Calculated properties

* Si4O5N2 on Si(001), Si dangling bond (backed by three Si, a centre of the Pb family) with added SH near the interface, 0.9 Å into the Si from interface 1: r2SCAN meta-GGA (remark: one site in one model; the site was built around H, so may be tight; a lower structure may be missing; not checked against measurements) passivation reaction energy (negative if exothermic) exchanging atoms with orthorhombic S8 and H2 molecules (Fermi level at mid-gap of Si) 0.22 eV, passivation reaction energy (negative if exothermic) from H2S, releasing 1/2 H2 (Fermi level at mid-gap of Si) 0.50 eV